Hf on Al's site in α-Al2O3 (R-3c) (charge 0, spin 1/2, about C3 symmetry, nucleus: Al with 6 O at 1.86 to 2.00 Å, 2.78 Å from the atom with the most spin) was studied in r²SCAN on HSE06 geometries, where its quadrupole coupling eQVzz/h of ²⁷Al equals 2.08 MHz and its net spin on the atom (in its Voronoi cell) equals 0.008 electrons.